Calculated properties

When wurtzite-type BeO with zinc substituted on 25% of the cation sites (zero pressure, one Be$_{36}$Zn$_{12}$O$_{48}$ SQS, single-domain state) is calculated with r²SCAN (remark: not checked against measurements), the piezoelectric constant d33 is 2.1 pm/V, the piezoelectric constant d31 is -1.1 pm/V, the piezoelectric constant d15 is -1.6 pm/V and the piezoelectric constant d33,f of a clamped film (along c) is 1.46 pm/V.
We ran r²SCAN on In-doped wurtzite Zn$_{0.67}$Mg$_{0.33}$O with In on 4.17% of cation sites and charge-compensating vacancies on 2.08% of cation sites (zero pressure, one Zn$_{29}$Mg$_{16}$In$_2$O$_{48}$ SQS, single-domain state) (remark: the same calculation in r2SCAN+rVV10 missed its lab check; functionals disagree widely) and found that its piezoelectric constant d33 is 22.9 pm/V and its piezoelectric constant d33,f of a clamped film (along c) is 11.73 pm/V.
When Hf$_{0.5}$Zr$_{0.5}$O$_2$ (polar orthorhombic, No. 29) doped with La and V on 9.38% and 9.38% of the cation sites respectively (σ = 0, Hf$_{13}$Zr$_{13}$La$_3$V$_3$O$_{64}$ SQS (one configuration), monodomain, direction 1 = longest axis, direction 3 = +P defined from the fluorite structure) is calculated with r2SCAN+rVV10 (remark: not checked against measurements; the polar phase is strongly distorted; uncertain, as one strain is very soft; functionals disagree widely), the piezoelectric constant d33 is -7.7 pm/V.
We ran HSE06 on (Sr, Sn)-codoped w-AlN with Sr on 25% and Sn on 25% of cation sites (zero pressure, one Al$_{24}$Sr$_{12}$Sn$_{12}$N$_{48}$ SQS, single-domain state) (remark: the same calculation in r2SCAN+rVV10 missed its lab check) and found that its piezoelectric constant d33 is 9.5 pm/V, its piezoelectric constant d31 is -3.1 pm/V, its piezoelectric constant d15 is -2.5 pm/V and its piezoelectric constant d33,f of a clamped film (along c) is 7.14 pm/V.
When polar orthorhombic (Pca21) HfO2 with Y on 12.5% of the cation sites and W on 6.25% of the cation sites (stress-free, one quasi-random Hf26Y4W2O64 cell, single domain, axis 1 the long one and 3 along the polarization as counted from fluorite) is calculated with PBEsol (remark: not checked against measurements), the piezoelectric constant d33 is -2.5 pm/V, the piezoelectric constant d31 is -4.7 pm/V, the piezoelectric constant d32 is -1.9 pm/V, the piezoelectric constant d15 is -3.7 pm/V, the piezoelectric constant d24 is 7.6 pm/V and the piezoelectric constant d33,f of a clamped film (along c) is -4.45 pm/V.
When sodium-doped ZrO$_2$ in the polar Pca2_1 phase, Na on 6.25% of cation sites with compensating V_O on 4.69% of O sites (σ = 0, Zr$_{30}$Na$_2$O$_{61}$ SQS (one configuration), monodomain, direction 1 = longest axis, direction 3 = +P defined from the fluorite structure) is calculated with LDA (remark: not checked against measurements), the piezoelectric constant d33 is -1.5 pm/V, the piezoelectric constant d31 is 2.6 pm/V, the piezoelectric constant d32 is -4.7 pm/V, the piezoelectric constant d15 is 2.6 pm/V, the piezoelectric constant d24 is 10.5 pm/V and the piezoelectric constant d33,f of a clamped film (along c) is -2.31 pm/V.
When Pca2₁ Hf$_{0.5}$Zr$_{0.5}$O$_2$ with 3.12% Y on cation sites and 1.56% F on anion sites (σ = 0, Zr$_{16}$Hf$_{15}$YO$_{63}$F SQS (one configuration), monodomain, direction 1 = longest axis, direction 3 = +P defined from the fluorite structure) is calculated with LDA (remark: not checked against measurements), the piezoelectric constant d33 is -3.0 pm/V, the piezoelectric constant d31 is -1.0 pm/V, the piezoelectric constant d32 is -2.3 pm/V, the piezoelectric constant d15 is -1.7 pm/V, the piezoelectric constant d24 is 8.2 pm/V and the piezoelectric constant d33,f of a clamped film (along c) is -4.13 pm/V.
When holmium-doped HfO$_2$ in the polar Pca2_1 phase, Ho on 6.25% of cation sites with compensating V_O on 1.56% of O sites (σ = 0, Hf$_{30}$Ho$_2$O$_{63}$ SQS (one configuration), monodomain, direction 1 = longest axis, direction 3 = +P defined from the fluorite structure) is calculated with HSE06 (remark: not checked against measurements), the piezoelectric constant d33 is -1.6 pm/V, the piezoelectric constant d31 is -3.4 pm/V, the piezoelectric constant d32 is -1.6 pm/V, the piezoelectric constant d15 is -3.4 pm/V, the piezoelectric constant d24 is 5.6 pm/V and the piezoelectric constant d33,f of a clamped film (along c) is -3.04 pm/V.